Simulation summary

Th2CmO6 (space group P-3m1)
functional: DFT (r2SCAN)
plasma frequency: 1.21 eV
rms Fermi velocity: 2.04 ×10⁵ m/s
resistivity times mean free path: 73.3 ×10⁻¹⁶ Ω m²
lowest plasma frequency: 0.15 eV
highest plasma frequency: 1.48 eV
resistivity times mean free path along best axis: 49.2 ×10⁻¹⁶ Ω m²

Fe3Co (space group P2_1/m)
functional: DFT (r2SCAN)
mean Bader basin volume (Fe): 11.5 Å³
mean Bader basin volume (Co): 11.6 Å³

Cs3Al2P3 (space group P2_1/m)
functional: hybrid DFT (HSE06)
calculated band gap: 1.94 eV

Cu3(SeO3)2Br2 (space group C2/m)
functional: hybrid DFT (HSE06)
calculated band gap: 2.73 eV

CrCoIr6 (space group P4/mmm)
functional: DFT (r2SCAN)
remark: metallic, and in good metals electrons carry most of the heat
bulk over shear modulus: 1.58
longitudinal sound speed: 5.47 km/s
transverse sound speed: 3.20 km/s
mean sound speed: 3.55 km/s
Debye temperature: 442 K
minimum lattice thermal conductivity: 1.2 W/(m K)

Sc4AuSnN2 (space group P-6m2)
functional: DFT (r2SCAN)
states at the Fermi level: 0.36 per eV per atom

Y6Ir5Ga7 (space group P6_3/mcm)
functional: DFT (r2SCAN)
volume: 18.1 Å³/atom

RuAg2Zn5 (space group I4/mmm)
functional: DFT (r2SCAN)
interband ε2 (0.5 eV): 86
interband ε2 (0.75 eV): 33
interband ε2 (1 eV): 26
interband ε2 (1.25 eV): 22
interband ε2 (1.5 eV): 19
interband ε2 (2 eV): 16

RbEuPSe4 (space group P2_1/m)
functional: r2SCAN+U
mean spins with what they induce (Eu): 6.97 μB

TlVAsI6 (space group P312)
functional: r2SCAN+U+rVV10 shifted to the HSE06 gap
calculated onset above band gap: 0.13 eV
onset of direct absorption at 10 per μm: 3.00 eV
direct absorption at 589 nm: 0.00 per μm
efficiency of an ideal solar cell 0.5 μm thick by direct absorption: 13.9 %

BiTiSe2 (space group P2/c)
functional: DFT (r2SCAN)
nearest neighbours (Ti–Se): 2.55 Å
nearest neighbours (Bi–Se): 2.97 Å

CaMgAuAl (space group Cmc2_1)
functional: DFT (r2SCAN)
mean Bader basin volume (Ca): 14.9 Å³
mean Bader basin volume (Mg): 8.9 Å³
mean Bader basin volume (Au): 40.7 Å³
mean Bader basin volume (Al): 22.8 Å³

Co28Al (space group I-43m)
functional: DFT (r2SCAN)
energy of formation: 0.01 eV/atom

Pb3V4O3F19 (space group Cc)
functional: r2SCAN+U
energy of formation: -2.78 eV/atom

SrCu3As2 (space group C2/m)
functional: DFT (r2SCAN)
interband ε2 (3 eV): 12
interband ε2 (5 eV): 8.0

Sc3PdZn2 (space group P-3m1)
functional: DFT (r2SCAN)
quadrupole coupling size (Zn): 0.279 MHz
highest NQR line (Zn): 0.084 MHz

Sc2SnC (space group P6_3/mmc)
functional: DFT (r2SCAN)
mean Bader charge (Sc): 1.65 e
mean Bader charge (Sn): -1.06 e
mean Bader charge (C): -2.24 e

Ra3As2S8 (space group P-3m1)
functional: r2SCAN+rVV10
field gradient Vzz (As): -0.64 ×10²¹ V/m²
field gradient's asymmetry (As): 0.00
quadrupole coupling size (As): 4.84 MHz
highest NQR line (As): 2.42 MHz

Y4Rh (space group I41/amd)
functional: DFT (r2SCAN)
states at the Fermi level per eV per atom of its element (Y 4d): 0.95
states at the Fermi level per eV per atom of its element (Rh 4d): 0.11

CsLiN2H4S2O6 (space group P-1)
functional: r2SCAN shifted to the HSE06 gap
refractive index at 589 nm (at 46° from c): 1.55
refractive index at 589 nm (at 25° from a): 1.57
refractive index at 589 nm (at 31° from b): 1.57

BaLa5S6 (space group C2/m)
functional: r2SCAN+rVV10
volume: 26.2 Å³/atom

CuZn5 (space group P-62m)
functional: DFT (r2SCAN)
nearest neighbours (Cu–Zn): 2.61 Å
nearest neighbours (Zn–Zn): 2.64 Å

Li3MnSc2S6 (space group C2/m)
functional: hybrid DFT (HSE06)
calculated least direct gap: 0.55 eV

Sr2ScMoO6 (space group C2/m)
functional: r2SCAN+U
Neel temperature: 35 K
mean field temperature: 73 K
Curie Weiss temperature: -67 K
magnon bandwidth: 39 meV
fastest magnon speed: 25 km/s
slowest magnon speed: 2.7 km/s

CrRhGa2 (space group Fm-3m)
functional: DFT (r2SCAN)
reflectance (450 nm): 46 %
reflectance (550 nm): 47 %
reflectance (633 nm): 48 %
reflectance (650 nm): 47 %

Ta2GaC (space group R3m)
functional: DFT (r2SCAN)
absorption of a small sphere in water (400 to 700 nm): 13 μm²/μm³
absorption of a small sphere in water (700 to 1350 nm): 5.1 μm²/μm³

Cu3Ag (space group C2/m)
functional: DFT (r2SCAN)
interband ε2 (0.5 eV): 27
interband ε2 (0.75 eV): 6.9
interband ε2 (1 eV): 2.9
interband ε2 (1.25 eV): 1.5
interband ε2 (1.5 eV): 0.92
interband ε2 (2 eV): 5.7

Ca3Ce2PuN6 (space group C2/m)
functional: DFT (r2SCAN)
mean electron mass: 12.00 m_e

Rb3Pm2TmTe6 (space group C2/m)
functional: hybrid DFT (HSE06)
remark: 4f levels left out
calculated band gap: 1.92 eV

C15H18N4 (space group P-1)
functional: r2SCAN+rVV10
mean electron mass: 5.10 m_e

K2PbF4 (space group Pbam)
functional: DFT (r2SCAN)
hole mass (along c): 1.8 m_e
hole mass (along a): 26 m_e
hole mass (along b): 30 m_e

Ba2CdS2F2 (space group P-4m2)
functional: r2SCAN shifted to the HSE06 gap
refractive index at 589 nm (across c): 2.14
refractive index at 589 nm (along c): 2.08